Ba₂InAlSe₅ [Cmc2₁] (at T = 300 K) was studied in r2SCAN+rVV10, where its κ_L along a in a single 100 nm grain equals 1.3 W/m-K, its single-grain lattice thermal conductivity κ_l (b axis, 100 nm grain) equals 0.42 W/m-K and its intragranular κ_lat along the c axis (grain size 100 nm) equals 0.60 W/m-K.
Within r2SCAN+rVV10, Sr₃InP₃ [Pnma] (at T = 600 K) is found to have a κ_L along a in a single 100 nm grain of 0.63 W/m-K, a single-grain lattice thermal conductivity κ_l (b axis, 100 nm grain) of 1.4 W/m-K and an intragranular κ_lat along the c axis (grain size 100 nm) of 0.80 W/m-K.
Ag₂BeGeO₄ [I-4] (at T = 300 K) was studied in r²SCAN, where its κ_L along a in a single 100 nm grain equals 1.7 W/m-K, its single-grain lattice thermal conductivity κ_l (b axis, 100 nm grain) equals 1.7 W/m-K and its intragranular κ_lat along the c axis (grain size 100 nm) equals 1.1 W/m-K.
VBr₂ [P-3m1] (at T = 300 K) was studied in r2SCAN+U+rVV10, where its κ_L along a in a single 100 nm grain equals 9.7 W/m-K, its single-grain lattice thermal conductivity κ_l (b axis, 100 nm grain) equals 9.7 W/m-K and its intragranular κ_lat along the c axis (grain size 100 nm) equals 0.82 W/m-K.
Within r2SCAN+rVV10, Mg2Ga2Te5 [P-3m1] (at 300 K) is found to have a κ_L along a in a single 100 nm grain of 2.7 W/m-K, a single-grain lattice thermal conductivity κ_l (b axis, 100 nm grain) of 2.7 W/m-K and an intragranular κ_lat along the c axis (grain size 100 nm) of 0.42 W/m-K.
Within r²SCAN, Y2PdO4 [Pbca] (at 300 K) is found to have a κ_L along a in a single 100 nm grain of 6.9 W/m-K, a single-grain lattice thermal conductivity κ_l (b axis, 100 nm grain) of 8.3 W/m-K and an intragranular κ_lat along the c axis (grain size 100 nm) of 3.7 W/m-K.
Within r²SCAN, Cu₃PSe₃S [Cm] (at T = 300 K) is found to have a κ_L along a in a single 100 nm grain of 1.5 W/m-K, a single-grain lattice thermal conductivity κ_l (b axis, 100 nm grain) of 1.4 W/m-K and an intragranular κ_lat along the c axis (grain size 100 nm) of 1.5 W/m-K.
VMoF₆ [R-3] (at T = 600 K) was studied in r2SCAN+U, where its κ_L along a in a single 100 nm grain equals 3.5 W/m-K, its single-grain lattice thermal conductivity κ_l (b axis, 100 nm grain) equals 3.5 W/m-K and its intragranular κ_lat along the c axis (grain size 100 nm) equals 4.8 W/m-K.
KCuO₂ [Cmcm] (at T = 300 K) was studied in r²SCAN, where its κ_L along a in a single 100 nm grain equals 1.4 W/m-K, its single-grain lattice thermal conductivity κ_l (b axis, 100 nm grain) equals 2.2 W/m-K and its intragranular κ_lat along the c axis (grain size 100 nm) equals 12 W/m-K.
AgGaTe2 [P-4m2] (at 300 K) was studied in r2SCAN+rVV10, where its κ_L along a in a single 100 nm grain equals 1.9 W/m-K, its single-grain lattice thermal conductivity κ_l (b axis, 100 nm grain) equals 1.9 W/m-K and its intragranular κ_lat along the c axis (grain size 100 nm) equals 1.0 W/m-K.
Ba₃LaS₄ [P2/c] (at T = 300 K) was studied in r2SCAN+rVV10 (remark: metallic, and in good metals electrons carry most of the heat; the lattice part leaves out scattering by electrons, so may be too high), where its κ_L along a in a single 100 nm grain equals 4.1 W/m-K, its single-grain lattice thermal conductivity κ_l (b axis, 100 nm grain) equals 3.9 W/m-K and its intragranular κ_lat along the c axis (grain size 100 nm) equals 4.4 W/m-K.
Within r²SCAN, Ag₂TeO₄ [C2/m] (at T = 300 K) is found to have a κ_L along a in a single 100 nm grain of 2.6 W/m-K, a single-grain lattice thermal conductivity κ_l (b axis, 100 nm grain) of 6.8 W/m-K and an intragranular κ_lat along the c axis (grain size 100 nm) of 1.8 W/m-K.